- triclinic Al3 Ge2 Li1 Na6 O12 in P1, No. 1, (011̄) facet: r²SCAN surface energy σ 1.1 J/m^2
- SrSn2Bi in R-3m, (10-11) surface: r2SCAN+rVV10 surface energy σ 0.6 J/m^2
- triclinic As23 Br23 S24 Te2 in P1, No. 1, (100) facet: r2SCAN+rVV10 surface energy σ 0.2 J/m^2
- tetragonal niobium dioxide in I4₁/amd, No. 141, (101) facet: r²SCAN surface energy σ 0.9 J/m^2
- orthorhombic Ba2 O3 in Pbcn, No. 60, (001) facet: r²SCAN surface energy σ 0.4 J/m^2
- orthorhombic Mg1 Te4 Y2 in Pnma, No. 62, (001) facet: r2SCAN+rVV10 (remark: perhaps lowered by a distortion) surface energy σ 0.6 J/m^2
- monoclinic C3 Sc1 Sr1 in C2/m, No. 12, (001) facet: r2SCAN+rVV10 surface energy σ 0.3 J/m^2
- 4H-SiC in P63mc, (11-20) surface: r²SCAN surface energy σ 3.0 J/m^2 [expt.: SiC (phase not stated): mean surface energy = 2.8 J/m² (ceramic)]
- CuAu-type NbIr, (112) facet: r²SCAN surface energy σ 2.6 J/m^2
- monoclinic Ag1 Cd1 Ga1 Te3 in Cm, No. 8, (100) facet: r²SCAN (remark: may be polar) surface energy σ 0.3 J/m^2
- BaHgO2 in P63/mcm, (11-22) surface: r2SCAN+rVV10 surface energy σ 0.6 J/m^2
- tetragonal Ba2 Ga1 O3 Sc1 Sn1 in P4/nmm, No. 129, (102) facet: r²SCAN surface energy σ 0.7 J/m^2
- PbSnNb2S4 in P3m1, (0001) surface: r²SCAN surface energy σ 0.1 J/m^2
- orthorhombic Ga1 In3 N4 in Pmn2₁, No. 31, (230) facet: r²SCAN surface energy σ 1.6 J/m^2
- trigonal Mg1 S5 Zn4 in P3m1, No. 156, (101̄0) facet: r²SCAN surface energy σ 0.5 J/m^2
- Rb6Cu3MnTa2Se4S8 in Fddd, (011) surface: r²SCAN surface energy σ 0.2 J/m^2
- tetragonal yttrium oxytelluride in I4/mmm, No. 139, (103) facet: r²SCAN surface energy σ 0.8 J/m^2
- Zn2Ge3O8 in C2/c, (11-1) surface: r²SCAN surface energy σ 1.1 J/m^2
- trigonal In11 N12 Zn1 in P31m, No. 157, (0001) facet: r²SCAN surface energy σ 1.6 J/m^2
- hexagonal Co5 Y1 in P6/mmm, No. 191, (112̄1) facet: r²SCAN surface energy σ 2.0 J/m^2
- orthorhombic Si16 Ta7 W1 in F222, No. 22, (010) facet: r²SCAN surface energy σ 2.3 J/m^2
- cubic Ca1 Se5 Zn4 in P2₁3, No. 198, (201) facet: r2SCAN+rVV10 surface energy σ 0.6 J/m^2
- monoclinic Bi4 Pd3 in C2/m, No. 12, (101̄) facet: r²SCAN surface energy σ 0.6 J/m^2
- 2H-WSeS in P63mc, (10-15) surface: r2SCAN+rVV10 (remark: may be polar) surface energy σ 1.2 J/m^2